Calculated properties

compound; system; theory; remark; Mo-C distance in the transition state (breaking bond) [Å]; magnitude of the transition state's imaginary frequency (rigid slab) [cm-1]; net Bader charge on the adsorbate in the transition state [e]; zero-point correction to the forward barrier [eV]
reaction MoH2Cp2* → MoH2(Cp)* + (Cp)* on Si-terminated tetragonal MoSi2(112) precovered with 3.6 N(CH3)2 per nm²; periodic surface cell of 1.65 square nanometres; rev-vdW-DF2; "a lower path may have been missed; DFT didn't follow the whole path"; 2.29; 181; -0.28; -0.08